Computed values

At the r2SCAN ΔSCF on HSE06 geometries level, the mean line of the regular O atoms inside the amorphous SiO2 in a stack of monoclinic ZrO$_{2}$(001) slab supported on non-crystalline SiO$_{2}$ (remark: one small model of the interface; includes this model's interface dipole) shows a core-level O 1s binding energy (from the valence band maximum of monoclinic ZrO2, calibrated to one measured line) of 529.97 eV.
At the r2SCAN ΔSCF on r2SCAN+rVV10 geometries level, a surface O atom (bonded to H, and to Ge of the adsorbate; accepting an H bond from O, donating an H bond to O; 1.4 Å above the adsorbate-free surface's top heavy atom) beside reacted GeF4 (split into F3GeHO (with OH from the slab, with no bond to the surface) and F (on Si)) on α-cristobalite SiO$_{2}$(101) slab with single (Q3) silanols at a coverage of 4.9 nm⁻² (0.61 nm⁻² coverage) (remark: its lab check passed, but had no case like this; other products may be lower) shows an O 1s BE (vs. E$_{vac}$ of the adsorbate-free surface, one-point calibration to experiment) of 538.75 eV, an O 1s BE shift from the substrate signal of 0.78 eV, an O 1s initial-state shift vs. the substrate line of 0.55 eV and a screening component of the substrate-referenced oxygen 1s binding-energy shift of 0.23 eV.
At the r2SCAN ΔSCF on r2SCAN+rVV10 geometries level, an O atom (bonded to O, and to O of the surface) of intact adsorbed O3 on amorphous InGaZnO$_{4}$ with 6.9 OH groups/nm² (0.86 nm⁻² coverage) (remark: its lab check passed, but had no case like this; one small patch, and a learned potential made the glass; the surface is metastable, as it has a lower form; a bond of the surface opens; less sure, as electrons probably drifted into a level that the hole pulls down) shows an O 1s BE (vs. E$_{vac}$ of the adsorbate-free surface, one-point calibration to experiment) of 539.14 eV, an O 1s BE shift from the substrate signal of 4.59 eV and a screening component of the substrate-referenced oxygen 1s binding-energy shift of 0.54 eV.
According to HSE06 ΔSCF on r2SCAN+rVV10 geometries, an O atom (bonded to Mo, and to Hf of the surface) of intact adsorbed MoO2Cl2 on clean monoclinic HfO$_{2}$(001) surface (0.95 nm⁻² coverage) (remark: its lab check passed, but had no case like this; the surface is metastable, as it has a lower form; partly dissociated, with a bond stretched by over 18%; at best metastable, as a reacted form is lower; a bond of the surface opens) has an O 1s BE (vs. E$_{vac}$ of the adsorbate-free surface, one-point calibration to experiment) of 536.38 eV and an O 1s BE shift from the substrate signal of 0.34 eV.